Rb2NbNiS4 (Fddd, #70); r²SCAN+rVV10 shifted to the HSE06 gap; refractive index at 589 nm (along a) 2.39; refractive index at 589 nm (along b) 2.11; refractive index at 589 nm (along c) 2.04
Er2SiO5 (P21/c); r²SCAN shifted to the HSE06 gap; refractive index at 589 nm (at 31° from a) 1.83; refractive index at 589 nm (along b) 1.84; refractive index at 589 nm (at 46° from c) 1.85 [measured: Er2SiO5 (C2/c): refractive index 1.825 (at 589 nm, greatest principal value)]
CaCoSnO4 (Imma); r²SCAN+U shifted to the HSE06 gap; refractive index at 589 nm (along a) 1.90; refractive index at 589 nm (along b) 1.94; refractive index at 589 nm (along c) 1.92
Na3HoBr6 (R3, #146); r²SCAN+rVV10 shifted to the HSE06 gap; refractive index at 589 nm (across c) 1.78; refractive index at 589 nm (along c) 1.79
C7H12O6 (P21); r²SCAN+rVV10 shifted to the HSE06 gap; refractive index at 589 nm (at 33° from a) 1.57; refractive index at 589 nm (along b) 1.59; refractive index at 589 nm (at 19° from c) 1.64
NaSeH (R3m, #160); r²SCAN shifted to the HSE06 gap; refractive index at 589 nm (across c) 1.98; refractive index at 589 nm (along c) 1.99
Rb2LiIrCl6 (P-3m1, #164); r²SCAN+rVV10 shifted to the HSE06 gap; refractive index at 589 nm (across c) 1.84; refractive index at 589 nm (along c) 1.85
Ga2O(PO4) (P-1, #2); r²SCAN shifted to the HSE06 gap; refractive index at 589 nm (at 18° from c) 1.86; refractive index at 589 nm (at 41° from a) 1.88; refractive index at 589 nm (at 23° from b) 1.89
Pb3(XeF2)11(PF6)6 (C2/m, #12); r²SCAN+rVV10 shifted to the HSE06 gap; refractive index at 589 nm (nearly perpendicular to the ab plane) 1.62; refractive index at 589 nm (at 3° from a) 1.67; refractive index at 589 nm (along b) 1.69
PbPaNS2 (P4/nmm, #129); r²SCAN+rVV10 shifted to the HSE06 gap; refractive index at 589 nm (across c) 4.10; refractive index at 589 nm (along c) 4.33
CsZn2SbBr8 (R-3, #148); r²SCAN+rVV10 shifted to the HSE06 gap; refractive index at 589 nm (across c) 2.18; refractive index at 589 nm (along c) 2.19
KHgRuBr6 (P312, #149); r²SCAN+rVV10 shifted to the HSE06 gap; refractive index at 589 nm (across c) 2.29; refractive index at 589 nm (along c) 2.05
KNaTiBr6 (P312, #149); r²SCAN+rVV10 shifted to the HSE06 gap; refractive index at 589 nm (across c) 2.10; refractive index at 589 nm (along c) 2.14
RaSr3Ti4O12 (P4/mmm, #123); r²SCAN shifted to the HSE06 gap; refractive index at 589 nm (across c) 2.35; refractive index at 589 nm (along c) 2.36
Rb2SnI2Br4 (I4/mmm, #139); r²SCAN+rVV10 shifted to the HSE06 gap; refractive index at 589 nm (across c) 2.10; refractive index at 589 nm (along c) 2.37
Pd3V2S8 (Pbam, #55); r²SCAN shifted to the HSE06 gap; refractive index at 589 nm (along a) 3.80; refractive index at 589 nm (along b) 3.91; refractive index at 589 nm (along c) 4.35
CuNi2SbO6 (R3, #146); r²SCAN+U shifted to the HSE06 gap; refractive index at 589 nm (across c) 2.21; refractive index at 589 nm (along c) 2.16
BaPbSn2Se4 (P2/m, #10); r²SCAN shifted to the HSE06 gap with spin–orbit coupling; refractive index at 589 nm (at 30° from c) 4.40; refractive index at 589 nm (at 50° from a) 4.51; refractive index at 589 nm (along b) 4.53
C9H18Cl4N3O2P3 (P-1, #2); r²SCAN+rVV10 shifted to the HSE06 gap; refractive index at 589 nm (at 41° from a) 1.65; refractive index at 589 nm (at 52° from b) 1.66; refractive index at 589 nm (at 43° from c) 1.67
Fe7Sb10O18Cl8 (P-1, #2); r²SCAN+U+rVV10 shifted to the HSE06 gap; refractive index at 589 nm (at 34° from b) 2.11; refractive index at 589 nm (at 43° from c) 2.17; refractive index at 589 nm (at 50° from c) 2.20
Yb2Cu3(TeO3)4Cl4 (P-1, #2); r²SCAN+rVV10 shifted to the HSE06 gap; refractive index at 589 nm (at 33° from c) 1.94; refractive index at 589 nm (at 23° from b) 2.10; refractive index at 589 nm (at 31° from a) 2.17
KMnO4 (Pnma); r²SCAN shifted to the HSE06 gap; refractive index at 589 nm (along a) 2.20; refractive index at 589 nm (along b) 2.20; refractive index at 589 nm (along c) 2.21 [measured: refractive index 1.59 (orthorhombic, H0_2, at 589 nm), refractive index 1.59 (orthorhombic, at 589 nm, 298 K, anisotropic crystal)]
K2Sc2UTe6 (C2/m, #12); r²SCAN+rVV10 shifted to the HSE06 gap; refractive index at 589 nm (perpendicular to the ab plane) 2.55; refractive index at 589 nm (at 35° from b) 3.26; refractive index at 589 nm (at 35° from a) 3.29
Li2PuO4 (Pnma, #62); r²SCAN shifted to the HSE06 gap; refractive index at 589 nm (along a) 2.21; refractive index at 589 nm (along b) 2.57; refractive index at 589 nm (along c) 2.43
PbZr(PO4)2 (C2/m, #12); r²SCAN shifted to the HSE06 gap with spin–orbit coupling; refractive index at 589 nm (along b) 1.79; refractive index at 589 nm (at 20° from a) 1.84; refractive index at 589 nm (at 22° from c) 1.87
C14H20O6 (P-1, #2); r²SCAN+rVV10 shifted to the HSE06 gap; refractive index at 589 nm (at 43° from c) 1.49; refractive index at 589 nm (at 53° from a) 1.64; refractive index at 589 nm (at 47° from a) 1.81
Nd4Si2O7Se3 (I4_1/amd, #141); r²SCAN shifted to the HSE06 gap; refractive index at 589 nm (across c) 2.38; refractive index at 589 nm (along c) 2.37
C22H32N12O10Zn (P-1, #2); r²SCAN+rVV10 shifted to the HSE06 gap; refractive index at 589 nm (at 50° from b) 1.51; refractive index at 589 nm (at 37° from c) 1.89; refractive index at 589 nm (at 45° from a) 1.98
Y3Ag3HfTe8 (R-3m); r²SCAN shifted to the HSE06 gap with spin–orbit coupling; refractive index at 589 nm (across c) 4.31; refractive index at 589 nm (along c) 3.97
C32H30Cu2N6O6 (P-1, #2); r²SCAN+rVV10 shifted to the HSE06 gap; refractive index at 589 nm (at 22° from a) 1.52; refractive index at 589 nm (at 29° from c) 1.88; refractive index at 589 nm (at 55° from b) 1.91
C6H10NNaO9S (P-1, #2); r²SCAN+rVV10 shifted to the HSE06 gap; refractive index at 589 nm (at 40° from b) 1.52; refractive index at 589 nm (at 49° from a) 1.90; refractive index at 589 nm (at 38° from c) 1.94
Fr2LiCrF6 (P-3m1); r²SCAN+U shifted to the HSE06 gap; refractive index at 589 nm (across c) 1.54; refractive index at 589 nm (along c) 1.56